Simulation summary

- Hf2TaC3 [P-3m1]: DFT-PBEsol formation energy -0.95 eV/atom
- Ni2AuSn [Pm-3m]: DFT-PBEsol (remark: doubtful: it includes the strain energy of another functional's geometry) formation energy -0.09 eV/atom
- Zn5S2Se2Te [Imm2]: DFT (LDA) formation energy -0.57 eV/atom
- Sc2InN3 [I4/mmm]: PET-OMAD-S (machine-learned potential) formation energy -1.30 eV/atom
- CdSnO2 [R3m]: DFT-PBE formation energy -0.99 eV/atom
- MgZn5O6 [R3]: SevenNet-0 (machine-learned potential) formation energy -1.67 eV/atom
- YHfC2 [R-3m]: PET-MAD-S 1.6 (machine-learned potential) formation energy -0.61 eV/atom
- CoPtAl [P3m1]: PW91 (remark: doubtful: it includes the strain energy of another functional's geometry) formation energy -0.28 eV/atom